Computed values

Cd2SiS4 [I-4, tetragonal], temperature: 300
functional: Boltzmann equation in PET-MAD, on a structure that the potential relaxed and DFT didn't
share of the lattice thermal conductivity that is tunnelling between modes at 300 K by the Boltzmann equation in a learned potential: 1.51 %
share of the heat-carrying phonons' scattering that is by four-phonon collisions at 300 K by the Boltzmann equation in a learned potential: 9.6 %
free path beyond which half of the heat is carried at 300 K by the Boltzmann equation in a learned potential: 121.2 nm
lattice thermal conductivity along a at 300 K by the Boltzmann equation in a learned potential: 4.80 W/(m K)
lattice thermal conductivity along b at 300 K by the Boltzmann equation in a learned potential: 4.80 W/(m K)
lattice thermal conductivity along c at 300 K by the Boltzmann equation in a learned potential: 3.56 W/(m K)

sodium yttrium fluoride (NaYF4) [I41/amd, tetragonal], temperature: 300
functional: Boltzmann equation in PET-MAD, on a structure that the potential relaxed and DFT didn't
share of the lattice thermal conductivity that is tunnelling between modes at 300 K by the Boltzmann equation in a learned potential: 19.28 %
share of the heat-carrying phonons' scattering that is by four-phonon collisions at 300 K by the Boltzmann equation in a learned potential: 10.0 %
free path beyond which half of the heat is carried at 300 K by the Boltzmann equation in a learned potential: 8.0 nm
lattice thermal conductivity along a at 300 K by the Boltzmann equation in a learned potential: 3.26 W/(m K)
lattice thermal conductivity along b at 300 K by the Boltzmann equation in a learned potential: 3.26 W/(m K)
lattice thermal conductivity along c at 300 K by the Boltzmann equation in a learned potential: 3.19 W/(m K)

MgVO2 [R-3m], temperature: 300
functional: Boltzmann equation in PET-OMat, on a structure that the potential relaxed and DFT didn't
share of the lattice thermal conductivity that is tunnelling between modes at 300 K by the Boltzmann equation in a learned potential: 0.85 %
share of the heat-carrying phonons' scattering that is by four-phonon collisions at 300 K by the Boltzmann equation in a learned potential: 13.3 %
free path beyond which half of the heat is carried at 300 K by the Boltzmann equation in a learned potential: 20.3 nm
lattice thermal conductivity along a at 300 K by the Boltzmann equation in a learned potential: 25.12 W/(m K)
lattice thermal conductivity along b at 300 K by the Boltzmann equation in a learned potential: 25.12 W/(m K)
lattice thermal conductivity along c at 300 K by the Boltzmann equation in a learned potential: 19.33 W/(m K)

MgAs4 [P41212, tetragonal], temperature: 300
functional: Boltzmann equation in PET-MAD, on a structure that the potential relaxed and DFT didn't
share of the lattice thermal conductivity that is tunnelling between modes at 300 K by the Boltzmann equation in a learned potential: 3.50 %
share of the heat-carrying phonons' scattering that is by four-phonon collisions at 300 K by the Boltzmann equation in a learned potential: 6.1 %
free path beyond which half of the heat is carried at 300 K by the Boltzmann equation in a learned potential: 51.3 nm
lattice thermal conductivity along a at 300 K by the Boltzmann equation in a learned potential: 4.02 W/(m K)
lattice thermal conductivity along b at 300 K by the Boltzmann equation in a learned potential: 4.02 W/(m K)
lattice thermal conductivity along c at 300 K by the Boltzmann equation in a learned potential: 3.22 W/(m K)

lithium metathioborate (LiBS2) [I-42d, tetragonal], temperature: 300
functional: Boltzmann equation in PET-MAD, on a structure that the potential relaxed and DFT didn't
share of the lattice thermal conductivity that is tunnelling between modes at 300 K by the Boltzmann equation in a learned potential: 2.56 %
share of the heat-carrying phonons' scattering that is by four-phonon collisions at 300 K by the Boltzmann equation in a learned potential: 7.5 %
free path beyond which half of the heat is carried at 300 K by the Boltzmann equation in a learned potential: 58.2 nm
lattice thermal conductivity along a at 300 K by the Boltzmann equation in a learned potential: 13.68 W/(m K)
lattice thermal conductivity along b at 300 K by the Boltzmann equation in a learned potential: 13.68 W/(m K)
lattice thermal conductivity along c at 300 K by the Boltzmann equation in a learned potential: 12.46 W/(m K)

Li3Y3Te2O12 [Ia-3d, cubic], temperature: 300
functional: Boltzmann equation in PET-MAD, on a structure that the potential relaxed and DFT didn't
share of the lattice thermal conductivity that is tunnelling between modes at 300 K by the Boltzmann equation in a learned potential: 11.52 %
share of the heat-carrying phonons' scattering that is by four-phonon collisions at 300 K by the Boltzmann equation in a learned potential: 2.4 %
free path beyond which half of the heat is carried at 300 K by the Boltzmann equation in a learned potential: 107.5 nm
lattice thermal conductivity along a at 300 K by the Boltzmann equation in a learned potential: 7.41 W/(m K)
lattice thermal conductivity along b at 300 K by the Boltzmann equation in a learned potential: 7.41 W/(m K)
lattice thermal conductivity along c at 300 K by the Boltzmann equation in a learned potential: 7.41 W/(m K)

CsRb2TlRe4Te8Se2 [R3], temperature: 300
functional: Boltzmann equation in PET-MAD, on a structure that the potential relaxed and DFT didn't
share of the lattice thermal conductivity that is tunnelling between modes at 300 K by the Boltzmann equation in a learned potential: 80.00 %
share of the heat-carrying phonons' scattering that is by four-phonon collisions at 300 K by the Boltzmann equation in a learned potential: 13.0 %
free path beyond which half of the heat is carried at 300 K by the Boltzmann equation in a learned potential: 3.9 nm
lattice thermal conductivity along a at 300 K by the Boltzmann equation in a learned potential: 0.14 W/(m K)
lattice thermal conductivity along b at 300 K by the Boltzmann equation in a learned potential: 0.14 W/(m K)
lattice thermal conductivity along c at 300 K by the Boltzmann equation in a learned potential: 0.13 W/(m K)

EuTa2WS6 [P63/mcm, hexagonal], temperature: 300
functional: Boltzmann equation in PET-OMat, on a structure that the potential relaxed and DFT didn't
share of the lattice thermal conductivity that is tunnelling between modes at 300 K by the Boltzmann equation in a learned potential: 1.07 %
share of the heat-carrying phonons' scattering that is by four-phonon collisions at 300 K by the Boltzmann equation in a learned potential: 7.9 %
free path beyond which half of the heat is carried at 300 K by the Boltzmann equation in a learned potential: 51.6 nm
lattice thermal conductivity along a at 300 K by the Boltzmann equation in a learned potential: 9.59 W/(m K)
lattice thermal conductivity along b at 300 K by the Boltzmann equation in a learned potential: 9.59 W/(m K)
lattice thermal conductivity along c at 300 K by the Boltzmann equation in a learned potential: 2.59 W/(m K)